- interstitial H near the interface of amorphous Al2O3 on amorphous SiO2, 3.0 Å into the amorphous Al2O3 from interface 1, bonded to 1 O at charge +1, bonded to 2 Al at charge -1: HSE06 hybrid DFT (remark: one site in one model; a metastable level; includes a wider rearrangement of the stack; the H stays a proton, with its electrons on the stack's own atoms; its depth differs with its charge; this method missed its lab check; includes rebonding) vertical trap level E$_T$ − E$_V$(a-Al$_2$O$_3$) for charge 0 → +1 1.32 eV, relaxation energy after the vertical transition from charge 0 to +1 3.39 eV, configuration coordinate displacement ΔQ for the +1/0 transition 18.9 amu^½ Å